Calculated properties

clean W(110) surface, reaction Mo(cht)(CO)3 → C10H7MoO3* + H* (by C-H scission; Mo(cht)(CO)3 = tricarbonyl(cycloheptatriene)molybdenum) at a full inhibitor layer of (dimethylamino)trimethylsilane (bound by SiMe3(NMe2) → SiC5H14N* + ½ H2; 2.0 per nm²), 1.48 nm² cell by r²SCAN+rVV10 (remark: the inhibitors move aside, over an unknown barrier) → Bader charge of the reacting W atom at the transition state 0.33 e, Bader charge of the reacting C atom at the transition state -0.31 e, Bader charge of the reacting H atom at the transition state -0.16 e